Computed values

Formula	System	Theory	Remark	Result
Cl-substituted 4H-SiC(0001):OH (initially one OH per top-layer Si, 6.1 OH nm⁻² replaced)	reaction OH(surface) + HCl(g) → Cl(surface) + H2O(g), periodic surface cell, 0.98 nm² in area	(RPA+rSE)@PBEsol//r2SCAN+rVV10	r2SCAN+rVV10 missed its lab check on metals; on the hexagonally stacked one of this polytype's two terraces; the starting surface has a lower form	mean reaction energy between zero coverage and this coverage 0.46 eV
H-passivated Si(100)-2×1 (one H on every dimer atom) after H-to-Cl exchange at an areal density of 5.1 nm⁻²	recoil ejection of SiCl from the surface, 1.18 nm² cell, 0 K, initial velocity along the outward normal given to the whole SiCl unit, which is anchored by 3 Si-Si bonds and whose Si sits 1.93 Å below the top atom	HSE06 on r2SCAN geometries	the same calculation in r2SCAN missed its lab check on differences between elements' cohesive energies	rigid separation energy of neutral SiCl from the surface (no atoms relaxed) 6.30 eV
gaseous ZrFCl	name: chlorofluorozirconium	CCSD(T)//ωB97X-D3(BJ)	not checked against measurements; a ground state's spin is unsure	EA_adiab 1.42 eV; vertical detachment energy (VDE) of the anion 1.49 eV
CH$_{2}$NH$_{2}$(ads) → CHNH$_{2}$(ads) + H(ads) on Si-terminated NbSi$_{2}$(10-12)	-	harmonic transition-state theory on optB88-vdW//rev-vdW-DF2	the same calculation in rev-vdW-DF2 missed its lab check on barriers; the surface itself rearranges	log10 of the forward rate constant in s⁻¹ at 200 °C 2.3; log10 of the forward rate constant in s⁻¹ at 300 °C 4.2; log10 of the forward rate constant in s⁻¹ at 400 °C 5.5; common logarithm of the rate constant of the back reaction in s⁻¹ per site, at 300 °C and unit coverages 5.2
gas-phase dissociation AlMe(iPr) → Al(iPr) + CH3	-	PBE0-D3(BJ)//ωB97X-D3(BJ)	not checked against measurements	bond cleavage energy at 0 K 2.00 eV
gaseous Ti(OtBu)	name: (tert-butoxo)titanium	r2SCAN-D4//ωB97X-D3(BJ)	a ground state's spin is unsure	electronic spin-state splitting E$_{quartet}$ − E$_{doublet}$ -0.25 eV
perovskite polymorph of CdHfO$_{3}$	T = 0 K, single domain, constant-strain conditions, stress-free R3c geometry, pseudo-cubic c ≥ b ≥ a	PBEsol	not checked against measurements	c-axis relative permittivity between −1 and +1 MV/cm 25.6; field-induced polarisation along c at 1 MV/cm, stiffer sense 2.15 μC cm⁻²; U$_{stored}$ (1 MV/cm, E ∥ c, stiffer polarity) 1.07 J/cm³; field-induced polarization at 1 MV/cm along c (softer field polarity) 2.22 μC cm⁻²; stored energy density W at E = 1 MV/cm (E ∥ c, softer sense) 1.12 J/cm³
gaseous MoCl3Br2	name: dibromotrichloromolybdenum	ωB97M-V//ωB97X-D3(BJ)	a ground state's spin is unsure	cation relaxation energy (E$_{relaxed}$ − E$_{neutral}$ geometry) -0.10 eV